Computed values

Task: estimate the PBEsol result for a Mg2SiO4(010) slab [Fddd, no. 70] (9.3 Å thick layer).
Answer: ionization potential (IP) 7.37 eV

Task: estimate the LDA result for Sn4SSe7 [Cm] (remark: doubtful).
Answer: electron effective mass m* 0.32 m0

Q: What does LDA give for a MgCdSSe(010) slab [Cm, no. 8] (4.2 Å thick layer)?
A: The computed energy band gap is 2.66 eV.

Q: What does HSE06 give for K2Na2SeTe [P4mm, no. 99]?
A: The computed max. energy gap near E_F is 2.734 eV and the computed highest occupied to lowest unoccupied eigenvalue gap is 2.734 eV.

Q: What does MACE-MPA-0 (machine-learned potential) give for barium substituting for cesium in CsMg2Zn2As3 [P-4m2, no. 115] (sublattice concentration 1/4)?
A: The energy of substitution is -0.69 eV.

Q: What does PBEsol give for a (100) film of Mn2Ga5 (thickness ≈ 9 Å, Al substituted for the outermost Ga)?
A: The E_vac − E_F is 4.16 eV.

Task: estimate the HISS result for a neutral gold monovacancy (next to 4 In and 4 Sn) in Au3In4Sn2 [I-4m2, no. 119] (supercell of 45 atoms).
Answer: electronic DOS in a window of about ±0.4 eV centered on the Fermi energy 0.310 states/eV per atom

Task: estimate the r²SCAN result for a SrScIn(100) slab [P4/nmm, no. 129] (7.4 Å thick layer).
Answer: E_vac − E_F 3.33 eV

Task: estimate the optB86b-vdW result for a neutral Sb vacancy (site 4 of 5) in InSb5Te9 [P3m1] (45-atom cell).
Answer: computed max. energy gap near E_F 0.254 eV and computed highest occupied to lowest unoccupied eigenvalue gap 0.000 eV

Task: estimate the LDA result for CsICl6 [R-3m, no. 166].
Answer: directionally averaged hole effective mass (harmonic mean) 0.587 m0

Task: estimate the PBEsol result for Sr3Au2Sn2 [C2/m, no. 12].
Answer: E_f -0.70 eV/atom

Task: estimate the PBEsol result for lanthanum substituting for yttrium in YAu8Al2 [C2/m, no. 12] (sublattice concentration 1/4).
Answer: energy of substitution 0.25 eV

Task: estimate the rVV10 result for Ga substituting for W (site 2 of 3) in NbW3Se4Te4 [P3m1] (1 in 9).
Answer: electronic DOS in a window of about ±0.4 eV centered on the Fermi energy 0.449 states/eV per atom

Task: estimate the r²SCAN result for NiB2SiO6 [R-3, no. 148].
Answer: lattice parameter a 4.477 Å and lattice parameter c 13.90 Å

Task: estimate the PBEsol result for a K2LaReN4(100) slab [I-4, no. 82] (9.1 Å thick layer).
Answer: conduction band minimum below the vacuum level 2.57 eV

Q: What does PBEsol give for the (100) surface of KGdPdO3 [C2/m] (18.8 Å film)?
A: The conduction band minimum below the vacuum level is 2.70 eV.

Task: estimate the r²SCAN result for BaSrPdAg3Ga4 [I212121].
Answer: Sr–neighbour distance averaged over the 18 closest atoms 3.550 Å

Q: What does PBEsol give for Mn4Rh4Co3IrSi4 [P-43m]?
A: The E_f is -0.48 eV/atom.

Task: estimate the PET-OMat-S (machine-learned potential) result for ZrRuPdGa [I-4m2].
Answer: lowest ω_opt(Γ) (< 0 if imaginary) 127.5 1/cm

Task: estimate the PBEsol+DMFT result for K2Pd3Te4 [Fmmm].
Answer: max. long-lived d moment (PM state) 0.015 μ_B and largest instantaneous d-shell magnetic moment 0.711 μ_B

Q: What does r²SCAN give for Pd5Zn [C2/m, no. 12]?
A: The V/N is 14.7 Å3/atom.

Q: What does MS1 give for a LaAu3As2(100) slab [P-1, no. 2] (8.4 Å thick layer) (remark: doubtful: it includes the strain energy of another functional's geometry)?
A: The surface energy is 0.61 J/m².

Q: What does HSE06 give for Cd5HgS2Se4 [P1] (remark: doubtful: it includes the strain energy of another functional's geometry)?
A: The mixing energy relative to Cd3SSe2 and Hg3SSe2 in the Cc structure is 2.990 meV atom⁻¹.

Q: What does r2SCAN+D3(BJ) give for Sc3Pd2Zn3 [P-62m, no. 189]?
A: The E_f is -0.61 eV/atom.

Q: What does PBEsol give for La2Rh4AgSb3 [P-4m2, no. 115]?
A: The electronic DOS in a window of about ±0.4 eV centered on the Fermi energy is 0.620 states/eV per atom.

Task: estimate the HSE06 result for a Co2CuAl3(110) slab [P4/mmm, no. 123] (6.0 Å thick layer).
Answer: computed energy band gap 0.00 eV

Q: What does HSE06 give for MgTi4InN2 [P-6m2, no. 187]?
A: The electronic DOS in a window of about ±0.4 eV centered on the Fermi energy is 0.393 states/eV per atom.

Q: What does PBEsol give for lead substituting for aluminum (next to 4 Co and 4 Fe) in Fe3CoAl4 [P4/mmm, no. 123] (sublattice concentration 1/16)?
A: The energy of substitution is 3.11 eV.

Task: estimate the r²SCAN result for W substituting for Mo in a sheet of Cu2MoSe4 (1 in 4).
Answer: lattice parameter a 5.549 Å, geometric thickness (center to center of the outermost atoms) 2.812 Å, mean distance between the dopant and its 4 nearest neighbours 2.364 Å and per-atom area change ΔA/A_0 0.170 %

Q: What does PET-OMat-S+D3(BJ) (machine-learned potential) give for calcium substituting for yttrium in YCuO3 [Pnma, no. 62] (sublattice concentration 1/8)?
A: The energy of substitution is 3.27 eV.

Task: estimate the PBEsol result for S substituting for P (site 4 of 8) in Ga5Al3P8 [Cm] (1 in 16).
Answer: energy of substitution 0.33 eV

Task: estimate the r2SCAN+SOC result for a MgAg2Zn(110) slab [Fm-3m, no. 225] (4.5 Å thick layer).
Answer: E_vac − E_F 3.99 eV